Calculated properties

According to HSE, Al8Cu2RhTi in No. 89 (remark: doubtful: it includes the strain energy of another functional's geometry) has a formation energy from the elements of -0.3 eV atom⁻¹.
According to r²SCAN, CCdHf2 in No. 160 has a formation energy from the elements of -0.6 eV atom⁻¹.
At the GGA-PBEsol level, AuGa3Sc2 in No. 156 shows a formation energy from the elements of -0.7 eV atom⁻¹.
At the GGA-PBEsol level, CdHg5Te6 in No. 157 shows a formation energy from the elements of -0.2 eV atom⁻¹.